Calculated properties

Task: estimate the PET-OMAD-S (machine-learned potential) result for InGaSb2 (No. 46).
Answer: E_form -0.08 eV atom⁻¹

Q: What does GGA-PBE give for cubic CsGeCl3 (No. 221)?
A: The E_form is -1.36 eV atom⁻¹.

Q: What does LDA give for ZnCd2MgTe4 (No. 8) (remark: doubtful: it includes the strain energy of another functional's geometry)?
A: The E_form is -0.44 eV atom⁻¹.

Q: What does GGA-PBEsol give for V6SiAs (Pm-3) (remark: doubtful: it includes the strain energy of another functional's geometry)?
A: The E_form is -0.51 eV atom⁻¹.